Computed values

formula; space group; system; theory; calculated energy band gap [eV]
CdBeO2; I-42d; (110)-oriented surface, d_slab = 9.8 Å; r²SCAN; 2.1
AlPd2; I4/mmm; (100)-oriented surface, d_slab = 13.2 Å; PBEsol; 0.0